Calculated properties

We ran r2SCAN meta-GGA on a Zn atom (bonded to 4 O; to 5 O without the defect; 3.97 Å from the defect) at interstitial H (charge -1; as H on metal; nearest metals In at 1.8 Å, Zn at 1.9 Å, Zn at 2.1 Å, In at 2.9 Å and In at 2.9 Å) in a-InZnO (In:Zn = 1:2) (remark: not checked against measurements; a learned potential made the glass; usually not the lowest form at this charge; without the cell's charged background, about 0.2 eV higher per unit of positive charge; with the core hole its sign may differ) and found that its initial-state Zn 1s binding-energy shift (relative to its element's mean in the defect-free film) is 0.32 eV and its initial-state Zn 1s binding-energy shift (relative to the same atom without the defect) is 0.01 eV.

When a Zn atom (bonded to 5 O; to 4 O without the defect; 3.80 Å from the defect) at interstitial H (charge -1; as H on metal; nearest metals Zn at 1.6 Å, Zn at 1.7 Å, Zn at 2.4 Å, Zn at 2.5 Å and In at 3.1 Å) in amorphous In-Zn oxide (In:Zn = 1:5) is calculated with r2SCAN meta-GGA (remark: not checked against measurements; a learned potential made the glass; usually not the lowest form at this charge; without the cell's charged background, about 0.2 eV higher per unit of positive charge; with the core hole its sign may differ), the initial-state Zn 1s binding-energy shift (relative to its element's mean in the defect-free film) is -0.36 eV and the initial-state Zn 1s binding-energy shift (relative to the same atom without the defect) is -0.24 eV.

When a Zn atom (bonded to 4 O; 1.65 Å from the defect) at an O vacancy (charge +2; the missing O was bonded to 1 Ga and 2 Zn; nearest metals Zn at 1.7 Å, Ga at 2.6 Å, Zn at 3.1 Å, Zn at 3.2 Å and Ga at 3.3 Å) in a-GaZnO (Ga:Zn = 1:2) is calculated with r2SCAN meta-GGA (remark: not checked against measurements; a learned potential made the glass; without the cell's charged background, about 0.2 eV higher per unit of positive charge; with the core hole its sign may differ), the initial-state Zn 1s binding-energy shift (relative to its element's mean in the defect-free film) is 0.20 eV and the initial-state Zn 1s binding-energy shift (relative to the same atom without the defect) is 0.28 eV.

When a Zn atom (bonded to 4 O; 2.14 Å from the defect) at an O vacancy (charge +2; the missing O was bonded to 1 Ga and 2 Zn; nearest metals Ga at 1.8 Å, Zn at 2.1 Å, Zn at 2.5 Å, Zn at 3.2 Å and Zn at 3.6 Å) in amorphous Ga-Zn oxide (Ga:Zn = 1:5) is calculated with r2SCAN meta-GGA (remark: not checked against measurements; a learned potential made the glass; without the cell's charged background, about 0.2 eV higher per unit of positive charge; with the core hole its sign may differ), the initial-state Zn 1s binding-energy shift (relative to its element's mean in the defect-free film) is 0.50 eV and the initial-state Zn 1s binding-energy shift (relative to the same atom without the defect) is 0.95 eV.